Computed values

Formula	Space group	Theory	R at λ = 450 nm [%]	R at λ = 550 nm [%]	R at λ = 633 nm [%]	R at λ = 650 nm [%]
Y₄Rh₂IrCu	P4/mmm, #123	r2SCAN meta-GGA	38	40	55	57
ZrTaGa	P4/nmm	r2SCAN meta-GGA	48	47	52	53
Ba₃Mg₉Zn₂	Immm, #71	r2SCAN meta-GGA	63	63	67	68
SrZnSbH	P4/nmm	r2SCAN meta-GGA	49	40	35	35
NbNiIrGa	I-4m2	r2SCAN meta-GGA	51	53	59	59
Au	R-3m	r2SCAN meta-GGA	49	55	82	87
PrMgGa	P6̄2m, #189	r2SCAN meta-GGA	52	61	61	61
Sr₃Rh₄Sb₄	Immm, #71	r2SCAN meta-GGA	44	47	52	53
Zn₃Ga₇	C2/m, #12	r2SCAN meta-GGA	92	93	92	92
CaMg₆Zn₂	P4/mmm, #123	r2SCAN meta-GGA	84	83	80	80
CaIn₂Sb	I4̄m2, #119	r²SCAN+rVV10	67	69	70	68
La₂RhPtIn₄	Amm2, #38	r2SCAN meta-GGA	53	53	54	54